[HSE06, on the structure from r2SCAN+U] Mn1 O4 V1 in C2/m: electronic permittivity = 5.03
[r2SCAN+rVV10] WMoSe2S2 in Pm, (10-2) surface (remark: may be polar): surface energy = 1.0 J/m²
[HSE06] Ca1 Ga2 O4 in Pnma: calculated least direct gap = 4.65 eV
[r²SCAN] Mo3O7F2 in Amm2: density = 4.31 g/cm³, energy above competing phases = -23 meV/atom, cohesive energy = 5.50 eV/atom, states at Fermi level = 0.17 per eV per atom
[r2SCANh] N8 Ti3 Zn4 Zr1 in P3m1: volume = 11 Å³ per atom
[r²SCAN] Bi1 C1 Hf2 in R-3m: density = 13.06 g/cm³, energy above competing phases = 74 meV/atom, cohesive energy = 6.27 eV/atom, states at Fermi level = 0.49 per eV per atom
[HSE06] Ca1 O6 Si1 Te1 in P312: calculated band gap = 5.5 eV
[r2SCAN+rVV10] Ba1 Cu4 Pr3 in R-3m: density = 6.18 g/cm³, energy above competing phases = 32 meV/atom, states at Fermi level = 0.58 per eV per atom
[r2SCAN+U] orthorhombic CuNb₂O₆ (remark: without scattering by spins): lattice thermal conductivity along a at 300 K by the Boltzmann equation in r2SCAN+U = 3.35 W/(m K), lattice thermal conductivity along b at 300 K by the Boltzmann equation in r2SCAN+U = 5.11 W/(m K), lattice thermal conductivity along c at 300 K by the Boltzmann equation in r2SCAN+U = 4.96 W/(m K), lattice thermal conductivity in its best direction at 300 K by the Boltzmann equation in r2SCAN+U = 5.11 W/(m K), mean lattice thermal conductivity with one isotope of each element at 300 K by the Boltzmann equation in r2SCAN+U = 4.51 W/(m K)
[r²SCAN] In16 O17(105) surface in I-4m2: surface energy = 0.8 J/m²
[r²SCAN] C9 Ta5 Ti7(20-3) surface in Cm: surface energy = 2.2 J/m²
[Boltzmann equation in r2SCAN] RuBO3 in R-3c, temperature: 300: mean width of the phonons, as a share of their frequency, at 300 K by the Boltzmann equation in r2SCAN = 0.55 %, share of the lattice thermal conductivity that is tunnelling between modes at 300 K by the Boltzmann equation in r2SCAN = 0.59 %
[r²SCAN] Pt1 Sb3 Th1(101) surface in Pbcm: work function = 4.2 eV
[r2SCAN+U] Bi1 Fe1 Na1 Nb1 O6 in R3: largest atomic moment = 3.97 μB, magnetisation = 0.00 T, lead of parallel spins over the best other order = -15 meV per magnetic atom
[r²SCAN] Au1 Ba2 In1 O4 in P4/mmm: net moment = 0.0 μB per atom
[r2SCAN+U] Ca2 Cu1 Ni2 O12 V3 in Iba2: calculated band gap = 1.2 eV
[GGA-PBEsol] Bi4 O12 Ra3 in Cmmm: bulk modulus = 113 GPa
[PBE0] zircon-type ZrSiO₄: electronic permittivity = 3.66, lowest optical vibration at Γ = 146 cm⁻¹, highest vibration at Γ, with the longitudinal shift = 1111 cm⁻¹ [expt.: electronic permittivity 3.84 (zircon, above 10^12 Hz)]
[Boltzmann equation in r2SCAN, with B's mass set to 24] As3 B4 P1 in P-43m, temperature: 300, mass of: B, mass: 24.0: share of the lattice thermal conductivity that is tunnelling between modes at 300 K by the Boltzmann equation in r2SCAN, with one element's mass changed = 0.23 %, share of the heat-carrying phonons' scattering that is by four-phonon collisions at 300 K by the Boltzmann equation in r2SCAN, with one element's mass changed = 3.0 %, free path beyond which half of the heat is carried at 300 K by the Boltzmann equation in r2SCAN, with one element's mass changed = 512.0 nm, lattice thermal conductivity along a at 300 K by the Boltzmann equation in r2SCAN, with one element's mass changed = 169.81 W/(m K), lattice thermal conductivity along b at 300 K by the Boltzmann equation in r2SCAN, with one element's mass changed = 169.81 W/(m K), lattice thermal conductivity along c at 300 K by the Boltzmann equation in r2SCAN, with one element's mass changed = 169.81 W/(m K)
[r²SCAN] Ge1 Mg2 S3 in P-3m1: volume = 19 Å³ per atom
[r²SCAN] Ra2SiO4 in P-3m1: calculated band gap = 3.9 eV
[r²SCAN] Ca1 P2 Sr1 Zn1 in Cmc2₁: shear modulus = 30 GPa, Young's modulus = 73 GPa
[strained cells' levels (r2SCAN, without spin-orbit coupling)] Bi2 Mg1 Sr2 in Cmc2₁, temperature: 600, bands: hse06, carriers: holes, doping: 19: holes' deformation potential = 2.7 eV
[r2SCAN+U] CrBO3 in R-3c, temperature: 300, grain: 20 (remark: without scattering by spins): lattice thermal conductivity in its best direction at 300 K by the Boltzmann equation in r2SCAN+U = 50.96 W/(m K), mean lattice thermal conductivity with one isotope of each element at 300 K by the Boltzmann equation in r2SCAN+U = 50.56 W/(m K), lattice thermal conductivity along a at 300 K by the Boltzmann equation in r2SCAN+U = 50.96 W/(m K), lattice thermal conductivity along b at 300 K by the Boltzmann equation in r2SCAN+U = 50.96 W/(m K), lattice thermal conductivity along c at 300 K by the Boltzmann equation in r2SCAN+U = 46.43 W/(m K)